DFT results

Calculations on Si on Al's site next to a vacancy of Al in alpha-Al2O3 (R-3c) (charge -1, spin 1/2, about C1 symmetry, nucleus: Al with 6 O at 1.84 to 1.99 Å, 1.99 Å from the atom with the most spin) with HSE06 (remark: the isotropic part lacks core polarization) yield a principal ²⁷Al hyperfine value (smallest in size) of -10.3 MHz, a principal ²⁷Al hyperfine value (middle in size) of -13.2 MHz and a principal ²⁷Al hyperfine value (largest in size) of -13.3 MHz.
Calculations on Al(CH3)* + H* → CH4* + Al* on Al3Ta(110) (Al termination) with harmonic transition-state theory on rev-vdW-DF2 (remark: this method missed its lab check on barriers) yield a log10 of the backward rate constant in s⁻¹ (300 °C, per site at unit coverages) of -5.4.
With transition-state theory on r2SCAN+rVV10, we obtain for the reaction O-H* + Si(nPr)(OMe)3 → O-Si(nPr)(OMe)2* + MeOH (Si(nPr)(OMe)3 = trimethoxy(propyl)silane) on a-HfO2 slab with 6.7 surface OH per nm² (surface cell area 1.19 nm², p = 10 Pa) (remark: this method missed its lab check on sticking probabilities; one patch of a glass that a learned potential made) a Arrhenius activation energy of the reaction from the adsorbed state (250 °C) of 0.60 eV, a log10 of the prefactor of the reaction from the adsorbed state in s⁻¹ (250 °C) of 10.9, a log10 of the rate constant of the reaction from the adsorbed state in s⁻¹ (250 °C) of 5.1 and a log10 of the reaction probability per collision (250 °C) of -1.9.
Calculations on a C atom (in a molecule with no bond to the surface; bonded to 3 H and C; 3.5 Å above the adsorbate-free surface's top heavy atom; one of 2 alike) of intact adsorbed (3-aminopropyl)triethoxysilane on CH3-functionalized a-SiO2 with 4.1 Si-CH3 sites per nm² (adsorbed at a surface density of 0.69 × 10¹⁴ per cm²) with HSE06 ΔSCF on r2SCAN+rVV10 geometries (remark: its lab check passed, but had no case like this; one small patch, and a learned potential made the glass) yield a core-level C 1s binding energy (from the vacuum level of the adsorbate-free surface, calibrated to one measured line) of 290.15 eV.
With r2SCAN, we obtain for an O atom (bonded to 1 In and 2 Ga; 3.08 Å from the defect) at an O vacancy (charge 0; the missing O was bonded to 1 Ga and 2 Zn; nearest metals Ga at 1.5 Å, Zn at 1.7 Å, Zn at 2.8 Å, In at 3.1 Å and Ga at 3.6 Å) in amorphous InGaZnO4 of low density (4.75 g/cm³) (remark: not checked against measurements; a learned potential made the glass; with the core hole its sign may differ) an initial-state O 1s binding-energy shift (relative to its element's mean in the defect-free film) of -0.06 eV and an initial-state O 1s binding-energy shift (relative to the same atom without the defect) of -0.19 eV.
Calculations on the H-transfer step from adsorbed CH2CHCCH to the Mo(110) surface, CH2CHCCH* → CHCHCCH* + H* with rev-vdW-DF2 (remark: not checked against measurements) yield a reaction energy (each species adsorbed separately) of -0.33 eV.
With harmonic transition-state theory on RPBE//rev-vdW-DF2, we obtain for the reaction N2O* → N2* + O* on Ru(0001) precovered with 7.9 CO per nm² (1.02 nm² cell) a log10 of the backward rate constant in s⁻¹ (300 °C, per site at unit coverages) of -10.6 and a log10 of the reaction probability per collision from the gas (300 °C, if the layer doesn't block it) of -14.3.
Calculations on gaseous Ru(CO)(PH3) (name: carbonyl(phosphine)ruthenium) with binary-encounter-Bethe (BEB) theory on Hartree-Fock orbitals with an ωB97M-V threshold (remark: not checked against measurements; Hartree-Fock's electronic state may differ from DFT's; a ground state's spin is unsure) yield a peak total electron-impact ionization cross section of 13.9 Å² and an electron energy at the peak of the ionization cross section of 72 eV.
Calculations on gaseous Zr(C2H5)F3 with ωB97X-D3(BJ) yield a dipole moment of 1.43 D.
With DD-r2SCAN, we obtain for Co on B's site in BN (F-43m) (in its lowest form at each charge) (remark: not checked against measurements) an isotropic principal value of the elastic dipole (positive if it expands the crystal) (charge -1, Fermi level at the valence band top) of 25.5 eV.
With r2SCAN on r2SCAN+rVV10 geometries, we obtain for a surface Si atom (bonded to 3 Si; 2.7 Å below the adsorbate-free surface's top heavy atom; one of 2 alike) beside intact adsorbed CH2 on H-terminated Si(100)-(2×1) (one H per dimer atom) (adsorbed at a surface density of 0.85 × 10¹⁴ per cm²) (remark: at best metastable, as a reacted form is lower; a bond of the surface opens) a Bader charge of Si (ground state) of -0.18 e and a local spin moment of Si (ground state) of 0.18 μB.
With rev-vdW-DF2, we obtain for CCC adsorbed on NiSi(111) exposing both Ni and Si atoms (remark: this method missed its lab check) a formation energy (against CH4(g) and H2(g)) of 5.31 eV.
With rev-vdW-DF2//r2SCAN+rVV10, we obtain for SiCl4 on the hydrogen-terminated diamond (111) surface (one H per top-layer C atom) (1.14 intact molecules per nm²) (remark: not checked against measurements) an adsorption energy (negative if bound) of -0.30 eV.
With HSE06, we obtain for an O vacancy with added N near the interface of amorphous Al2O3 on amorphous InGa3Zn2O8 (0.7 Å into the amorphous Al2O3 from interface 1) (remark: one site in one model; a lower structure may be missing; not checked against measurements) a binding energy (positive if bound) relative to a free N atom (Fermi level at the CBM of amorphous InGa3Zn2O8) of 4.66 eV.
With rev-vdW-DF2, we obtain for SiH3Cl on Si-terminated TaSi2(10-12) (remark: this method missed its lab check) an adsorption energy (negative if bound) of -0.96 eV and a formation energy (against SiH4(g), HCl(g) and H2(g)) of -1.72 eV.
With rev-vdW-DF2, we obtain for the reaction Zr(N(CH3)2)4* → Zr(N(CH3)2)3* + N(CH3)2* on Si-terminated ZrSi2(021) (axes c < a < b) a Zr-N distance in the transition state (breaking bond) of 3.31 Å, a magnitude of the transition state's imaginary frequency (rigid slab) of 36 cm-1, a net Bader charge on the adsorbate in the transition state of -0.55 e and a zero-point correction to the forward barrier of -0.03 eV.
With r2SCAN+rVV10 on rescaled r2SCAN geometries, we obtain for O trapped at a vacancy of Ti in TiSi2 (Cmcm) (O next to 3 Si, including the vacancy's formation, O taken from H2O with release of H2, removed Ti referred to the pure element) (remark: not checked against measurements) a solution energy (without zero-point energy) of 3.68 eV and a solution energy (with zero-point energy from r2SCAN) of 3.46 eV.
With optB88-vdW//rev-vdW-DF2, we obtain for the reaction Ta((CH3)3CN)(N(CH3)2)3(NH)* → Ta((CH3)3CN)(N(CH3)2)3* + NH* on N-terminated ε-TaN(10-11) (remark: the same calculation in rev-vdW-DF2 missed its lab check; the saddle has no imaginary mode on a rigid slab; the barrier may be too low, as DFT didn't follow the whole path) an activation barrier from the adsorbed reactant of 0.17 eV.
With HSE06 (relaxed in HSE06), we obtain for O vacancy in amorphous In–Ga–Zn–O with a cation ratio In:Ga:Zn of 3:1:1 (sample #1, 168 atoms) (remark: a learned potential made the glass; not checked against measurements) a long-range migration barrier from the deepest site (charge +2) of 1.54 eV.
With r2SCAN+rVV10, we obtain for the 180° domain wall on the (21-30) plane in wurtzite AlN (IDB* model, kink interval 2½ cells, step mechanism: kink motion, biaxial strain (in the plane perpendicular to the polarization axis): +4%) (remark: not checked against measurements; small changes of the gap are unreliable) a calculated band gap (of a single domain, on the supercell's k-mesh) of 4.1 eV, a calculated band gap (with the walls, on the supercell's k-mesh) of 4.0 eV, a valence band edge relative to a single domain's of 0.07 eV and a conduction band edge relative to a single domain's of -0.03 eV.
With LAK with a full core hole on r2SCAN geometries, we obtain for an O atom (of a hydroxyl; neighbours Zn at 2.02 Å (which has 4 O), Ga at 2.14 Å (6 O), In at 2.28 Å (5 O); H at 0.972 Å; 0.97 Å from the defect) at interstitial H (charge +1; as a hydroxyl; nearest metals Zn at 2.4 Å, Zn at 2.5 Å, Ga at 2.6 Å, Zn at 2.7 Å and In at 2.7 Å) in amorphous In-Ga-Zn oxide (In:Ga:Zn = 1:3:2) (1 eV broadening, energy scale calibrated to ZnO's measured peak) (remark: such values missed their lab check; a learned potential made the glass) an onset of the O K-edge absorption (where the cross-section reaches 0.25 Mb) of 533.12 eV, a centroid of the O K-edge absorption (over 528 to 548 eV) of 539.34 eV, a peak energy of the O K-edge absorption (1st of 3 peaks) of 537.0 eV, a peak energy of the O K-edge absorption (2nd of 3 peaks) of 540.1 eV and a peak energy of the O K-edge absorption (3rd of 3 peaks) of 544.0 eV.
With DD-PBE0 on HSE06 geometries, we obtain for a missing O atom in HfZrO4 (No. 7) (polar orthorhombic phase, Hf and Zr in alternate (001) planes, charge +1, spin 1/2, on the O site with 1 Hf and 2 Zr at a mean 2.11 Å, about C1 symmetry, nucleus: Hf with 6 O at 2.03 to 2.18 Å, 3.92 Å from the atom with the most spin) a net spin on the atom (in its Voronoi cell) of 0.173 electrons.
Calculations on As substituting for O at the I1 intrinsic stacking fault on (0001) in ZnO (No. 186) (defect charge of -1) with r2SCAN (remark: not checked against measurements) yield a segregation energy (on the site nearest the fault plane, negative if bound, from the side of the polar fault on which the guest's energy is lower) of -0.051 eV.
With scalar-relativistic r2SCAN, we obtain for a free pair of neutral barium and mercury atoms (lowest-energy state found, ratio of the interatomic potential to the unscreened nuclear repulsion) (remark: not checked against measurements) a screening function (1.5 Å apart) of 0.00108, a screening function (1.6 Å apart) of 0.000797, a screening function (1.8 Å apart) of 0.000437, a screening function (2 Å apart) of 0.000245, a screening function (2.2 Å apart) of 0.000139 and a screening function (2.4 Å apart) of 7.85e-05.